DFT results

We ran DFT (r2SCAN) on CSbTa2 (P63/mmc) and found that its theoretical density is 13.04 g/cc, its average nearest-neighbour interatomic distance is 2.390 Å, its a is 3.384 Å, its c lattice constant is 12.73 Å and its mean Ta-site bond distance (CN = 3) is 2.228 Å.
We ran DFT (r2SCAN) on MgHfN2 (I-42d) and found that its theoretical density is 6.832 g/cc, its average nearest-neighbour interatomic distance is 2.071 Å, its a is 4.824 Å, its c lattice constant is 9.643 Å and its mean Mg-site bond distance (CN = 4) is 2.125 Å.
We ran DFT (r2SCAN) on AuCuGeS4Zn (I-4) and found that its theoretical density is 5.521 g/cc, its average nearest-neighbour interatomic distance is 2.303 Å, its a is 5.405 Å, its c lattice constant is 10.85 Å, its avg. distance from Cu to its 4 NNs is 2.315 Å and its avg. distance from Au to its 4 NNs is 2.475 Å.
When Ba2LaO4Sr (C2/m) is calculated with DFT (r2SCAN), the theoretical density is 6.196 g/cc, the average nearest-neighbour interatomic distance is 2.577 Å, the a is 12.70 Å, the cell length b is 3.741 Å, the c lattice constant is 6.473 Å and the lattice parameter β (conventional cell) is 99.96 deg.
When C2Ga2HfSc3 (P3m1) is calculated with DFT (r2SCAN), the theoretical density is 5.859 g/cc, the average nearest-neighbour interatomic distance is 2.448 Å, the a is 3.300 Å, the c lattice constant is 14.33 Å and the mean Ga-site bond distance (CN = 12) is 3.157 Å.
When ordered AuSn0.75Ge0.25As (P1) is calculated with DFT (r2SCAN), the theoretical density is 8.627 g/cc, the average nearest-neighbour interatomic distance is 2.533 Å, the a is 6.464 Å, the cell length b is 6.676 Å, the c lattice constant is 7.763 Å and the avg. distance from Sn to its 4 NNs is 2.679 Å.
When C3N6Sc2 (C2/m) is calculated with DFT (r2SCAN), the theoretical density is 2.899 g/cc, the average nearest-neighbour interatomic distance is 1.394 Å, the a is 13.62 Å, the cell length b is 3.507 Å, the c lattice constant is 5.062 Å and the lattice parameter β (conventional cell) is 95.83 deg.
When Al2LiNbO6 (R3) is calculated with DFT (r2SCAN), the theoretical density is 4.388 g/cc, the average nearest-neighbour interatomic distance is 1.893 Å, the a is 4.965 Å, the c lattice constant is 13.29 Å and the mean Al-site bond distance (CN = 6) is 1.923 Å.
We ran DFT (r2SCAN) on CdHg3Zn4Te8 (P3m1) and found that its theoretical density is 6.492 g/cc, its average nearest-neighbour interatomic distance is 2.713 Å, its a is 4.476 Å, its c lattice constant is 29.44 Å and its mean Te-site bond distance (CN = 4) is 2.750 Å.
When BiIn3Se6 (Pm) is calculated with r2SCAN+D3(BJ), the theoretical density is 6.334 g/cc, the average nearest-neighbour interatomic distance is 2.677 Å, the a is 6.949 Å, the cell length b is 4.008 Å, the c lattice constant is 10.03 Å and the lattice parameter β (conventional cell) is 105.3 deg.
We ran DFT (r2SCAN) on CFe2Ga2Y (P4/mmm) and found that its theoretical density is 7.253 g/cc, its average nearest-neighbour interatomic distance is 2.225 Å, its a is 3.829 Å, its c lattice constant is 5.498 Å and its mean Fe-site bond distance (CN = 2) is 1.914 Å.
When CuNiGe3O8 (Cm) is calculated with hybrid DFT (HSE06), the theoretical density is 5.824 g/cc, the average nearest-neighbour interatomic distance is 1.882 Å, the a is 9.745 Å, the cell length b is 5.657 Å, the c lattice constant is 4.917 Å and the lattice parameter β (conventional cell) is 100.0 deg.
We ran DFT (r2SCAN) on BeCu2PbTe4 (I-4) and found that its theoretical density is 6.361 g/cc, its average nearest-neighbour interatomic distance is 2.556 Å, its a is 6.060 Å, its c lattice constant is 12.14 Å and its mean Pb-site bond distance (CN = 4) is 2.914 Å.
When ZnAgIn2Al6 (Amm2) is calculated with DFT (PBEsol), the theoretical density is 4.889 g/cc, the average nearest-neighbour interatomic distance is 2.659 Å, the a is 5.665 Å, the cell length b is 5.678 Å, the c lattice constant is 11.93 Å and the avg. distance from Zn to its 5 NNs is 2.589 Å.
We ran DFT (r2SCAN) on Lu3OZr (Pm-3m) and found that its theoretical density is 9.958 g/cc, its average nearest-neighbour interatomic distance is 2.558 Å, its a is 4.724 Å and its mean Lu-site bond distance (CN = 2) is 2.362 Å.
When MgNaRbSe2 (I-4m2) is calculated with DFT (r2SCAN), the theoretical density is 3.329 g/cc, the average nearest-neighbour interatomic distance is 2.919 Å, the a is 4.490 Å, the c lattice constant is 14.38 Å and the mean Mg-site bond distance (CN = 4) is 2.697 Å.
When ordered In0.25Al0.75P (Pmm2) is calculated with DFT (r2SCAN), the theoretical density is 3.056 g/cc, the average nearest-neighbour interatomic distance is 2.390 Å, the a is 3.942 Å, the cell length b is 7.898 Å, the c lattice constant is 5.579 Å and the avg. distance from Al to its 4 NNs is 2.380 Å.
When MoNi2Pt2 (C2/m) is calculated with DFT (r2SCAN), the theoretical density is 14.99 g/cc, the average nearest-neighbour interatomic distance is 2.596 Å, the a is 8.289 Å, the cell length b is 3.737 Å, the c lattice constant is 5.952 Å and the lattice parameter β (conventional cell) is 133.5 deg.
We ran DFT (PBEsol) on In4I2BrCl (Cm) and found that its theoretical density is 4.573 g/cc, its average nearest-neighbour interatomic distance is 2.773 Å, its a is 10.46 Å, its cell length b is 5.394 Å, its c lattice constant is 11.48 Å and its lattice parameter β (conventional cell) is 111.7 deg.
We ran DFT (r2SCAN) on Ca2Ta2O7 (P-1) and found that its theoretical density is 5.639 g/cc, its average nearest-neighbour interatomic distance is 1.945 Å, its a is 6.918 Å, its cell length b is 7.303 Å, its c lattice constant is 7.306 Å and its average first-shell bond length around the Ta site is 1.898 Å.
When Cu3SSe2TaTe (Cm) is calculated with DFT (r2SCAN), the theoretical density is 6.184 g/cc, the average nearest-neighbour interatomic distance is 2.386 Å, the a is 8.032 Å, the cell length b is 8.074 Å, the c lattice constant is 5.712 Å and the lattice parameter β (conventional cell) is 92.47 deg.
When ordered Sr0.5Ca0.5WO4 (I-4) is calculated with DFT (r2SCAN), the theoretical density is 6.234 g/cc, the average nearest-neighbour interatomic distance is 1.908 Å, the a is 5.342 Å, the c lattice constant is 11.63 Å, the avg. distance from Sr to its 8 NNs is 2.557 Å and the avg. distance from Ca to its 8 NNs is 2.498 Å.
We ran DFT (r2SCAN) on Cs4BeAs2 (R-3m) and found that its theoretical density is 3.768 g/cc, its average nearest-neighbour interatomic distance is 2.986 Å, its a is 6.212 Å, its c lattice constant is 27.31 Å and its average first-shell bond length around the As site is 2.074 Å.
We ran DFT (r2SCAN) on MgSn2 (R-3m) and found that its theoretical density is 5.255 g/cc, its average nearest-neighbour interatomic distance is 3.024 Å, its a is 4.523 Å, its c lattice constant is 14.00 Å and its mean Sn-site bond distance (CN = 3) is 3.008 Å.
We ran DFT (r2SCAN) on Cu7Ti (Fm-3m) and found that its theoretical density is 8.376 g/cc, its average nearest-neighbour interatomic distance is 2.585 Å, its a is 7.311 Å and its mean Cu-site bond distance (CN = 12) is 2.585 Å.
When KCd4Sb3 (P4/mmm) is calculated with DFT (r2SCAN), the theoretical density is 5.685 g/cc, the average nearest-neighbour interatomic distance is 3.030 Å, the a is 4.701 Å, the c lattice constant is 11.29 Å and the mean Cd-site bond distance (CN = 9) is 3.211 Å.
We ran DFT (r2SCAN) on La2O4SeTeY2 (Amm2) and found that its theoretical density is 6.018 g/cc, its average nearest-neighbour interatomic distance is 2.505 Å, its a is 5.621 Å, its cell length b is 5.622 Å, its c lattice constant is 12.68 Å and its avg. distance from Te to its 22 NNs is 3.734 Å.
We ran r2SCAN+rVV10 on Hf3S5Te (P3m1) and found that its theoretical density is 6.420 g/cc, its average nearest-neighbour interatomic distance is 2.579 Å, its a is 3.679 Å, its c lattice constant is 18.17 Å and its average first-shell bond length around the Hf site is 2.546 Å.
Measurements on SnO2 (cassiterite, P42/mnm) find a density of 6.9 g/cm³ (specific gravity). When SnO2 (Cc) is calculated with DFT (r2SCAN), the theoretical density is 3.735 g/cc, the average nearest-neighbour interatomic distance is 1.936 Å, the a is 5.662 Å, the cell length b is 9.976 Å, the c lattice constant is 9.490 Å and the lattice parameter β (conventional cell) is 90.78 deg.
We ran DFT (r2SCAN) on ordered LuAl0.5Ga0.5N2 (C2/m) and found that its theoretical density is 9.413 g/cc, its average nearest-neighbour interatomic distance is 2.181 Å, its a is 10.30 Å, its cell length b is 3.179 Å, its c lattice constant is 5.507 Å and its lattice parameter β (conventional cell) is 100.4 deg.
When CuIn4Ni (I422) is calculated with DFT (r2SCAN), the theoretical density is 8.544 g/cc, the average nearest-neighbour interatomic distance is 2.734 Å, the a is 6.519 Å, the c lattice constant is 5.319 Å and the mean Ni-site bond distance (CN = 10) is 2.749 Å.
When Ca2IrN2Rh (Pmmm) is calculated with DFT (r2SCAN), the theoretical density is 6.838 g/cc, the average nearest-neighbour interatomic distance is 2.093 Å, the a is 3.711 Å, the cell length b is 3.742 Å, the c lattice constant is 7.052 Å and the mean Ca-site bond distance (CN = 4) is 2.565 Å.